DFT results

When monoclinic Pb4 S2 Sn1 Te3 [Cm, No. 8] is calculated with SevenNet-0 (machine-learned potential), the minimum optical phonon frequency ω_min at the Γ point (imaginary modes negative) is 24.35 cm⁻¹.
When tetragonal Ga1 Li2 O4 Sc1 [I-4, No. 82] is calculated with HSE, the theoretical lowest direct bandgap is 6.157 eV.
When rhombohedral Au1 H2 Li1 [R-3m, No. 166] (-1.5% uniaxial strain along [0001]) is calculated with r²SCAN, the volume per atom is 10.5 Å3/atom.
We ran LAK on epsilon-Ag3Sn (-1% biaxial strain in the (001) plane) and found that its density of states N(E) averaged over approximately EF ± 0.2 eV is 0.256 states/eV per atom.
We ran r²SCAN on rhombohedral Bi1 Cs1 F6 Na2 [R3, No. 146] and found that its theoretical lowest direct bandgap is 5.492 eV.
When hexagonal Al1 Co3 Ga1 Sr1 [P63/mmc, No. 194] is calculated with vdW-DF-cx (remark: doubtful: it includes the strain energy of another functional's geometry), the formation energy is -0.12 eV/atom.
When monoclinic Bi2 In1 O8 Tl1 [C2/m, No. 12] is calculated with BEEF-vdW, the formation energy is -0.80 eV/atom.
When cubic La6 Lu1 O2 Sc1 [Fm-3m, No. 225] (-0.5% biaxial strain in the (001) plane) is calculated with r²SCAN, the density of states N(E) averaged over approximately EF ± 0.2 eV is 0.825 states/eV per atom, the E(ε) − E(0) is 0.419 meV atom⁻¹ and the mean biaxial stress (tension positive) is -0.487 GPa.
When cubic Al1 O6 Sr2 Ti1 [Fm-3m, No. 225] is calculated with r²SCAN, the formation energy is -3.17 eV/atom.
We ran HISS on orthorhombic Au3 Ni3 Pd2 [C222, No. 21] and found that its theoretical energy gap is 0.00 eV.
When monoclinic H4 Hf2 S3 Se1 [Cm, No. 8] is calculated with rVV10, the volume per atom is 19.6 Å3/atom.
When tetragonal Au1 Ba1 Mg2 Zn1 [I4mm, No. 107] is calculated with GGA-PBEsol, the in-plane ρλ product is 12.06 10⁻¹⁶ Ω m², the ρλ figure of merit for c-axis transport is 14.66 10⁻¹⁶ Ω m² and the Poisson's ratio from the Hill-averaged bulk and shear moduli is 0.381.
When CaOsRuO6 [P312] is calculated with B3LYP (remark: doubtful), the theoretical energy gap is 1.69 eV.
We ran r²SCAN on tetragonal ordered Cs0.5Li0.5GaS2 [I-4, No. 82] and found that its formation energy is -1.06 eV/atom.
We ran TASK on rhombohedral Ag1 Rh1 S2 [R-3m, No. 166] and found that its theoretical energy gap is 1.10 eV.
When rhombohedral Ba3 La4 S9 [R3, No. 146] is calculated with TASK (remark: doubtful), the mh* (harmonic average over directions) is 1.236 m₀.
When tetragonal Al1 Nb1 Rh2 [P4/mmm, No. 123] is calculated with GGA-PBEsol, the θD from the mean sound velocity is 474.2 K.
We ran GGA-PBEsol on CaMg2NP [P4/mmm] and found that its theoretical energy gap is 0.25 eV.
We ran r²SCAN on cubic ordered VGe0.25Sn0.75 [P-43m, No. 215] (remark: not the ground state; doubtful: the result may have an error that comes from the set-up or the analysis) and found that its minimum optical phonon frequency ω_min at the Γ point (imaginary modes negative) is -278.8 cm⁻¹.
We ran GGA-PBEsol on rhombohedral Bi1 Ga4 P3 [R3m, No. 160] and found that its volume per atom is 22.7 Å3/atom.
When orthorhombic Ag1 Au1 Ba2 Lu2 Se2 Te4 [Amm2, No. 38] is calculated with DD-r2SCANH, the theoretical energy gap is 1.57 eV.
When trigonal Al2 As2 B1 P1 [P3m1, No. 156] (at 3 GPa) is calculated with PET-MAD-S 1.6 (machine-learned potential), the volume per atom is 18.5 Å3/atom.
When orthorhombic Cu1 Hf1 La1 S4 [Imma, No. 74] is calculated with PET-OMAD-S (machine-learned potential), the formation energy is -1.39 eV/atom.
When orthorhombic Mo1 Ru2 Ti3 [Cmmm, No. 65] is calculated with GGA-PBEsol, the volume per atom is 14.5 Å3/atom.